hybrid DFT (HSE06) gives a (010) slab of AlGaTe₃ [Cc, no. 9] (6.3 Å film) an EA of 4.21 eV.
DFT (LDA) predicts that the (001) surface of ScWN3 [P21/m] (15.0 Å film) has an EA of 4.13 eV.
DFT (r2SCAN) predicts that the (100) surface of Fr2AgAuCl6 [I4/mmm] (14.5 Å film) has an EA of 5.25 eV.
hybrid DFT (HSE06) gives a (112̄0) slab of AsLi₆Sb [P6̄m2, no. 187] (6.7 Å film) an EA of 3.01 eV.
DFT (r2SCAN) predicts that a (100) slab of orthorhombic silver indium sulfide (14.0 Å film) has an EA of 4.82 eV.
DFT (LDA) predicts that a (010) slab of CaRb₂Se₄Zn₂ [C2/m, no. 12] (8.2 Å film) has an EA of 3.24 eV.
r2SCAN+rVV10 predicts that a (100) slab of Cd₃S₃Se₂Zn₂ [Imm2, no. 44] (6.0 Å film) has an EA of 3.92 eV.
hybrid DFT (HSE06) predicts that the (110) surface of GaAl4N5 [I4/m] (18.3 Å film) has an EA of 2.15 eV.
r2SCAN+D4 predicts that a (001) slab of In₂P₄Sr₃ [Pnnm, no. 58] (6.4 Å film) has an EA of 3.72 eV.
HSEsol gives a (100) slab of Cd₂Hg₂MgS₅ [Imm2, no. 44] (8.2 Å film) an EA of 4.36 eV.
DFT (PBEsol) predicts that a (112̄0) slab of hexagonal lanthanum oxysulfide [P3̄m1, no. 164] (8.0 Å film) has an EA of 1.72 eV.
DFT (LDA) predicts that a (001) slab of GeO₄Si [P4̄2₁m, no. 113] (16.7 Å film) has an EA of 5.59 eV.
hybrid DFT (HSE06) gives a (010) slab of AsGa₂Sb [Pmn2₁, no. 31] (16.7 Å film) an EA of 4.07 eV.
DFT (LDA) predicts that a two-dimensional crystal of 1T-hafnium disulfide [P3̄m1, no. 164] (1 layer) has an EA of 5.38 eV.
DFT (PBEsol) predicts that the (11-20) surface of GaBAs2 [P3m1] (3.7 Å film) has an EA of 4.24 eV.
BEEF-vdW predicts that a (100) slab of Ag₂GaInTe₄ [I4̄2m, no. 121] (15.7 Å film) has an EA of 4.25 eV.
DFT (LDA) gives the (11-20) surface of LiBaAlF6 [P312] (10.3 Å film) an EA of 2.21 eV.
DFT (r2SCAN) gives a (100) slab of Cd₂F₅K [Immm, no. 71] (7.0 Å film) an EA of 3.31 eV.
DFT (LDA) predicts that a (100) slab of magnesium acetylide (MgC₂) [P4₂/mnm, no. 136] (15.7 Å film) has an EA of 4.44 eV.
r2SCAN+D3(BJ) predicts that a two-dimensional crystal of cadmium chloride (CdCl₂) [R3̄m, no. 166] (2 layers) has an EA of 3.89 eV.
PBEsol+D3(BJ) gives a two-dimensional crystal of silicon phosphide (SiP) [R3m, no. 160] (1 layer) an EA of 4.51 eV.
hybrid DFT (HSE06) predicts that a two-dimensional crystal of CoO₈Re₂ [P3̄m1, no. 164] (1 layer) (remark: doubtful) has an EA of 4.71 eV.
SG4 gives a (100) slab of GeSiSn₂ [Ama2, no. 40] (8.5 Å film, hydrogen-capped) an EA of 3.55 eV.
DFT (PBEsol) gives a (010) slab of Cd₂HgTe₃ [Cc, no. 9] (13.8 Å film) an EA of 4.27 eV.
r2SCAN+D4 predicts that a two-dimensional crystal of In₂S₂Se [R3̄m, no. 166] (2 layers) (remark: doubtful: the cells may differ in a second way, such as a distortion that only some of them made, so their differences needn't come from the stated change) has an EA of 5.51 eV.
DFT (PBEsol) predicts that the (11-20) surface of ZnAlAsS [R3m] (9.8 Å film) has an EA of 4.09 eV.
DFT (r2SCAN) gives a (112̄0) slab of AsIn₅NP₃ [R3m, no. 160] (4.1 Å film) an EA of 3.66 eV.
TM predicts that a (110) slab of CaH₄Pt [Immm, no. 71] (12.0 Å film) has an EA of 3.75 eV.
DFT (PBEsol) predicts that a (010) slab of CaF₄H₂ [Fddd, no. 70] (7.5 Å film) has an EA of 1.53 eV.
DFT (PBEsol) predicts that a (112̄0) slab of Pb₅Se₂Te₃ [R3̄m, no. 166] (4.5 Å film) has an EA of 3.53 eV.
HSE12 gives the (100) surface of CrAsTe [Pca21] (12.6 Å film) an EA of 4.65 eV.
BEEF-vdW gives a (110) slab of HHoO [F4̄3m, no. 216] (3.7 Å film) an EA of 3.95 eV.